Simulation summary

| Compound | Space group | Theory | Result |
|---|---|---|---|
| Mn2AlC2 | Cmmm | DFT (PBEsol) | density of states within about 0.2 eV of the Fermi level 0.703 states/eV per atom; spin polarisation near the Fermi level -2.43 %; largest spin moment on one atom 0.261 μB |
| palladium monosilicide | No. 221 | SCAN | density of states within about 0.2 eV of the Fermi level 0.297 states/eV per atom |